Computed values

When a Sb substitutional on Zn (Sb_Zn) in ordered Mg0.5Hg0.25Zn0.25S [I-42m] (1 out of 5) is calculated with HSEsol (remark: doubtful), the net spin moment of the cell is 1 μB.
We ran PBEsol on a Sc substitutional on Ba (Sc_Ba) in Ba2LaNbO6 [C2/m] (1 out of 6) (remark: doubtful) and found that its net spin moment of the cell is 0.389 μB and its largest spin moment on one atom is 0.065 μB.
We ran r2SCAN on Se substituting for Cl (site 1 of 2) in Rb2ReFCl5 [I4mm] (1 in 20) and found that its net spin moment of the cell is 9 μB and its largest spin moment on one atom is 1.614 μB.
We ran PBEsol on Mn substituting for Cu in HfPt6Cu [P4/mmm] (1 in 4) (remark: doubtful) and found that its net spin moment of the cell is 3.764 μB.
When a neutral missing Ag atom (v_Ag) in Ca2AgO6At [R3] (cell size N_atoms = 40) is calculated with r2SCAN (remark: doubtful), the net spin moment of the cell is 0.333 μB and the largest spin moment on one atom is 0.056 μB.
When Ru substituting for Fe (site 1 of 3) in Fe4OF7 [Imm2] (1 in 12) is calculated with r2SCAN (remark: doubtful: the moment doesn't fit the electron count, so bands are partly filled on this k-mesh), the net spin moment of the cell is 3.929 μB and the largest spin moment on one atom is 3.825 μB.
When a Te substitutional on Ni (Te_Ni) in NiO [R-3m] (1 out of 14) is calculated with PBEsol, the net spin moment of the cell is 0.000 μB and the largest spin moment on one atom is 1.300 μB.
When an Y substitutional on Ca (Y_Ca) in cubic CaSiO3 perovskite [Pm-3m] (with 12.5% yttrium) is calculated with r²SCAN+D3(BJ)-ATM (remark: doubtful), the net spin moment of the cell is 0.111 μB and the largest spin moment on one atom is 0.025 μB.
We ran r²SCAN+D3(BJ)-ATM on a Sb substitutional on Se (Sb_Se) in TeOSe [P21/m] (1 out of 8) and found that its net spin moment of the cell is 1 μB and its largest spin moment on one atom is 0.403 μB.
We ran r2SCAN on a neutral missing Cd atom (v_Cd) (next to 4 Se) in ordered CdSe0.75Te0.25 [Amm2] (cell size N_atoms = 32) (remark: doubtful: the moment doesn't fit the electron count, so bands are partly filled on this k-mesh) and found that its net spin moment of the cell is 0.635 μB and its largest spin moment on one atom is 0.099 μB.
We ran r2SCAN on Re substituting for Pb in rock-salt PbTe [Fm-3m] (12.5% Re) (remark: doubtful: the moment doesn't fit the electron count, so bands are partly filled on this k-mesh) and found that its net spin moment of the cell is 0.857 μB and its largest spin moment on one atom is 0.726 μB.
When a Fe substitutional on Zn (Fe_Zn) in zinc-blende ZnO (1 out of 16) is calculated with PBEsol (remark: doubtful: the moment doesn't fit the electron count, so bands are partly filled on this k-mesh), the net spin moment of the cell is 4.415 μB and the largest spin moment on one atom is 3.470 μB.
When Co substituting for Rh (6-fold site) in Yb4Rh7Sb6 [Im-3m] (1 in 14) is calculated with r²SCAN+rVV10 (remark: doubtful), the net spin moment of the cell is 1.269 μB.
We ran r2SCAN on a C substitutional on O (C_O) (6-fold site) in BaZrO3 [I4/mcm] (with 16.7% carbon) and found that its net spin moment of the cell is 2 μB.
When an I substitutional on Se (I_Se) (site 3 of 3) in MgSe [R3m] (1 out of 12) is calculated with PBEsol (remark: doubtful: the moment doesn't fit the electron count, so bands are partly filled on this k-mesh), the net spin moment of the cell is 0.778 μB and the largest spin moment on one atom is 0.037 μB.
When a neutral missing Cs atom (v_Cs) in Cs2ThCl6 [P-3m1] (cell size N_atoms = 27) is calculated with r2SCAN, the net spin moment of the cell is 0.999 μB and the largest spin moment on one atom is 0.067 μB.
When a neutral H interstitial in Ga7AlP8 [Pm] (32-atom cell) is calculated with r²SCAN+D3(BJ), the net spin moment of the cell is 1 μB and the largest spin moment on one atom is 0.077 μB.
When Sb substituting for Ti in TiGeO4 [P2/c] (1 in 4) is calculated with SCAN0 (remark: doubtful), the net spin moment of the cell is 0.000 μB and the largest spin moment on one atom is 0.001 μB.
When a neutral Cd vacancy (site 2 of 5) in Cd5ZnS6 [Pm] (24-atom cell) is calculated with PBEsol (remark: doubtful), the net spin moment of the cell is 0.291 μB and the largest spin moment on one atom is 0.074 μB.
When a Ge substitutional on Ga (Ge_Ga) (site 2 of 8) in ordered GaP0.625As0.375 [P3m1] (1 out of 24) is calculated with LDA (remark: doubtful), the net spin moment of the cell is 0.009 μB and the largest spin moment on one atom is 0.001 μB.
When a neutral Mg-on-Ga antisite in Mg2Ga3AlO8 [R3m] (28-atom cell) is calculated with TASK, the net spin moment of the cell is 0.999 μB and the largest spin moment on one atom is 0.283 μB.
We ran PBEsol+SOC on a neutral missing Sb atom (v_Sb) in NaBa3SbO6 [R-3c] (cell size N_atoms = 44) and found that its net spin moment of the cell is 4.985 μB, its largest spin moment on one atom is 0.572 μB and its largest orbital moment on one atom, in size is 0.002 μB.
When Zn substituting for Co (13-fold site) in Ti5Co4Pd [P4/mmm] (1 in 16) is calculated with BEEF-vdW (remark: doubtful), the net spin moment of the cell is 11.66 μB.
When a Co substitutional on Ni (Co_Ni) (site 1 of 2) in BaNi4O8 [R-3m] (with 6.25% cobalt) is calculated with HSE12s, the net spin moment of the cell is 7 μB and the largest spin moment on one atom is 1.664 μB.